Simulation summary

- amorphous HfO2 surface with 6.7 OH per nm², after Ru(cymene)(chd) adsorption via H transfer from O-H* to chd, giving O-Ru(cymene)(chd·H)*, reaction Ru(cymene)(chd·H)* + H2 → Ru(chd·H)(H2)* + cymene (with the co-reactant's H-H bond parted), 1.19 nm² cell: r²SCAN+rVV10 (remark: a structure isn't fully relaxed; one patch of a glass that a learned potential made) length of the new Ru-H bond in the product 1.55 Å